Simulation summary

We ran rev-vdW-DF2 on NbF5* + SiI3* -> NbF4* + SiFI3* on Si-terminated NbSi2 (10-12) (remark: further bonds break past the saddle) and found that its breaking Nb-F bond distance at the TS is 2.40 Å, its TS F···Si distance (bond formation) is 2.25 Å, its magnitude of the imaginary frequency at the transition state in the rigid-slab approximation is 176 cm⁻¹, its net Bader charge on the adsorbate in the activated complex is -1.79 e and its ΔE_ZPE‡ for the forward reaction is 0.00 eV.